Task: estimate the HSE06 result for a Rh dopant on an Al site in α-Al2O3 (R-3c, No. 167) (charge -1, spin 1/2, about C1 symmetry, nucleus: Rh with 6 O at 2.03 to 2.21 Å, part of the defect and with the most spin) (remark: transition-metal guests' couplings missed their lab check; the orbital term is left out, and may be large).
Answer: isotropic ¹⁰³Rh hyperfine coupling a 50.9 MHz and anisotropic ¹⁰³Rh hyperfine constant b (A∥ = a + 2b) -27.2 MHz

Q: What does r2SCAN on HSE06 geometries give for interstitial Rh in wurtzite GaN (P6_3mc, No. 186) (charge +1, spin 1, about C3v symmetry, nucleus: Rh with 6 N at 2.22 to 2.43 Å and 6 Ga at 2.29 to 2.61 Å, part of the defect and with the most spin) (remark: transition-metal guests' couplings missed their lab check; the orbital term is left out, and may be large)?
A: The isotropic ¹⁰³Rh hyperfine coupling a is 65.5 MHz and the anisotropic ¹⁰³Rh hyperfine constant b (A∥ = a + 2b) is 2.12 MHz.